Q: What does r2SCAN+rVV10 give for one Ar atom in a-AlN (guest stationary in the most stable position of one cell, its centre 1.45 Å from the nearest atom of the empty glass, nearest guest–host pair Ar–Al at 2.47 Å) (remark: a learned potential made the glass; bonds of the glass change; counted from a lower form of the glass)?
A: The guest harm. vib. freq. (highest, glass fixed) is 260 cm^-1, the 2nd highest harmonic eigenfrequency of the guest with the glass immobilised is 220 cm^-1 and the 3rd highest harmonic eigenfrequency of the guest with the glass immobilised is 180 cm^-1.

Q: What does RPBE give for cubic Laves phase YAl2?
A: The a-axis lattice constant is 7.9362 angstrom.
Experiment gives it a = 7.853 Å (C15).

Q: What does HSE06-D3(BJ)//r2SCAN+rVV10 give for the reaction [C2H3O2]* + Hf(NEtMe)4 → NEtMe* + [C2H3O2]Hf(NEtMe)3* (Hf(NEtMe)4 = tetrakis(ethylmethylamido)hafnium) at a full inhibitor layer of acetic acid (bound by AcOH + OH* → C2H3O2* + H2O; 6.7 per nm²), less one molecule per cell, on non-crystalline HfO2 with 6.7 surface OH groups per square nanometer (1.19 nm² supercell) (remark: not checked against measurements; an unconfirmed saddle; one patch of a glass that a learned potential made)?
A: The ΔETS (vs. separated reactants) is 1.14 eV.

Q: What does PBEsol + a wind-force scattering model give for the jump of one solute Pd atom into a neighboring Rh vacancy in Rh [Fm-3m] (2.69 Å jump with fractional vector 0, 0.5, 0.5) (remark: the same calculation in r2SCAN missed its lab check; the calculated sign isn't robust; its sign is often wrong in transition metals)?
A: The electron-wind coefficient K = Z*_wind ρ for current along the jump (negative for a push along the electron flow) is -17 μΩ-cm.

Task: estimate the PBE0-D3(BJ)/SMD//B3LYP-D4 with no outer waters and a literature proton hydration energy result for the aqueous equilibrium [CoF2(H2O)4]⁺ ⇌ [CoF2(OH)(H2O)3] + H⁺ (remark: the same calculation in ωB97M-V/SMD missed its lab check; the method's mean absolute error on like measurements is 4.1 log units; a closed shell was kept, though an open one is lower).
Answer: pKa (25 °C) 3.8

Task: estimate the HSE06 on r2SCAN geometries result for a Ga atom (bonded to 4 O; 3.25 Å from the defect) at interstitial H (charge -1; as a hydroxyl; nearest metals Zn at 2.5 Å, Ga at 2.5 Å, Ga at 2.6 Å, Ga at 2.8 Å and Ga at 3.2 Å) in amorphous phase of In-Ga-Zn-O with 2:3:1 cation stoichiometry (remark: such values missed their lab check; a learned potential made the glass; metals trap two of the electrons, and in HSE06 such forms are almost never as stable as charge +1).
Answer: gallium-71 quadrupolar coupling C_Q -18.8 MHz

Task: estimate the r2SCAN+rVV10 result for the polar Pca2₁ phase of HfO2 with 12.5 cat.% B and compensating vacancies on 3.12% of O sites (stress-free, Hf28B4O62 SQS supercell, one configuration).
Answer: cell volume per cation 33.01 Å³ and average anion off-centering along the polar direction, relative to the fluorite sites 0.212 angstrom

Q: What does HSE06 on r2SCAN geometries give for a Zn atom (bonded to 4 O at 1.89 to 2.11 Å) in InGaZnO4 quenched into the amorphous state at 270 K ps⁻¹ (non-defective cell, melt-quench realization 7) (remark: such values missed their lab check; a learned potential made the glass; the sign means little, as η is near 1)?
A: The ⁶⁷Zn NQCC (C_Q) is -27.0 MHz.

Q: What does r2SCAN ΔSCF on r2SCAN+rVV10 geometries give for a Zr atom (in C7H11NZr; bonded to N and 5 C, and to 2 O of the surface) of the adsorbed product of the step O-Zr(C5H5)(NMe2)2* + H → O-Zr(C5H5)(NMe2)* + HNMe2 (earlier: ZrCp(NMe2)3 binds at O-H and loses NMe2 as HNMe2) on (101) surface of α-cristobalite SiO2 with a single-silanol density of 4.9 nm⁻² (adsorbate coverage of 0.61 per nm²) (remark: not checked against measurements; the product may have lower forms; about the mean of a spin-split line; less sure for a transition metal in a compound)?
A: The core-level Zr 3d5/2 binding-energy shift (relative to Zr bonded to 3 N and 5 C in gaseous ZrCp(NMe2)3) is 0.19 eV, the initial-state part of the Zr 3d5/2 shift (relative to Zr bonded to 3 N and 5 C in gaseous ZrCp(NMe2)3) is 0.53 eV and the final-state (screening) part of the Zr 3d5/2 shift (relative to Zr bonded to 3 N and 5 C in gaseous ZrCp(NMe2)3) is -0.34 eV.

Task: estimate the r2SCAN+rVV10//rev-vdW-DF2 result for the reaction Al(C2H5)3Cl* → Al(C2H5)3* + Cl* on Al/Ir-terminated IrAl(110) (remark: the same calculation in rev-vdW-DF2 missed its lab check; a bond is so stretched that an adsorbate may be little more than its pieces).
Answer: activation energy from the adsorbed reactant 0.20 eV

Task: estimate the r2SCAN+rVV10 result for a short-circuited WN(0001)/HfO2(111)/WN(0001) capacitor with a polar Pca2_1 film and W-terminated electrodes (6 cation monolayers, NiAs-structured WN epitaxially strained to the film, atomically sharp interfaces, single domain, P measured from cubic fluorite, layers counted from the interface P points away from) (remark: not checked against measurements; the electrode is strained by up to 5.0%).
Answer: layer-resolved out-of-plane cation–anion polar shift (cation layer 1) 0.19 angstrom, layer-resolved out-of-plane cation–anion polar shift (cation layer 2) 0.20 angstrom, layer-resolved out-of-plane cation–anion polar shift (cation layer 3) 0.20 angstrom, layer-resolved out-of-plane cation–anion polar shift (cation layer 4) 0.20 angstrom, layer-resolved out-of-plane cation–anion polar shift (cation layer 5) 0.19 angstrom and layer-resolved out-of-plane cation–anion polar shift (cation layer 6) 0.24 angstrom

Q: What does PBE0-D3(BJ) on r2SCAN+rVV10 geometries give for the reaction Si-O + NH3 → Si-NH2 + H-O of one molecule with one Si-O bond in a-Si4O5N2 (attack at Si bearing 3 O and 1 N, leaving O 2-fold coordinated by Si with a 91° bond angle, one 1.67 Å bond chosen for low TS and product energies) (remark: not checked against measurements; a learned potential made the glass; other bonds change too; the molecule is no longer intact at the start)?
A: The initial-state energy (molecule next to the bond) referenced to the free gas and the bare glass is -0.60 eV.